DFT results

Within optB88-vdW, P substituting for As in SrRh6GeAs3 (P-6m2) (1 in 9) is found to have a density of electronic states g(E) within roughly 0.4 eV on either side of the Fermi level of 0.471 states/eV per atom.

Within AM05, MnGaGe (P4/nmm) is found to have a density of electronic states g(E) within roughly 0.4 eV on either side of the Fermi level of 0.604 states/eV per atom, a spin polarisation near the Fermi level of -2.98 % and a maximum atom-resolved spin moment of 2.353 Bohr magnetons. In the lab, MnGaGe (P4/nmm) shows an ordered moment of 1.66 μB (Cu2Sb type, for Mn, M(I) site).

In3Zn8Ca3 (C2/m) was studied in DFT-PBEsol, where its density of electronic states g(E) within roughly 0.4 eV on either side of the Fermi level equals 0.381 states/eV per atom.

Ir7In (Fm-3m) was studied in optB88-vdW, where its density of electronic states g(E) within roughly 0.4 eV on either side of the Fermi level equals 0.834 states/eV per atom.

F substituting for B in Pt2B (P63/mmc) (1 in 8) was studied in DFT-PBEsol, where its density of electronic states g(E) within roughly 0.4 eV on either side of the Fermi level equals 0.466 states/eV per atom.

Within hybrid DFT (HSE06), a neutral Co-on-B antisite in Co3CeB2 (P6/mmm) (36-atom cell) is found to have a density of electronic states g(E) within roughly 0.4 eV on either side of the Fermi level of 0.323 states/eV per atom.

Within PBEsol+SOC, CrMoPt6 (P-6m2) is found to have a density of electronic states g(E) within roughly 0.4 eV on either side of the Fermi level of 1.084 states/eV per atom, a maximum atom-resolved spin moment of 2.810 Bohr magnetons and a max. abs. orbital moment on a single atom of 0.134 Bohr magnetons.

Within MS0, a Hf-for-Sc substitution in Mn4TiSc (F-43m) (1 in 4) (remark: doubtful) is found to have a density of electronic states g(E) within roughly 0.4 eV on either side of the Fermi level of 0.532 states/eV per atom, a spin polarisation near the Fermi level of -4.54 %, a net spin magnetic moment per cell of 14.03 Bohr magnetons and a maximum atom-resolved spin moment of 1.292 Bohr magnetons.

Within DFT (r2SCAN), a neutral Pd-on-La antisite (8-fold site) in PdLa2Ge2 (C2/m) (30-atom cell) is found to have a density of electronic states g(E) within roughly 0.4 eV on either side of the Fermi level of 0.495 states/eV per atom.

Within DFT (r2SCAN), Ca2Rh2SnSiN2 (P21/m) is found to have a density of electronic states g(E) within roughly 0.4 eV on either side of the Fermi level of 0.216 states/eV per atom.

Within vdW-DF3-opt1, a Ta-for-Y substitution (16-fold site) in Zn2Cu7Y3 (C2/m) (1 in 9) is found to have a density of electronic states g(E) within roughly 0.4 eV on either side of the Fermi level of 0.643 states/eV per atom.

Ru6MgAs4 (P-6m2) was studied in DFT (r2SCAN), where its density of electronic states g(E) within roughly 0.4 eV on either side of the Fermi level equals 0.599 states/eV per atom.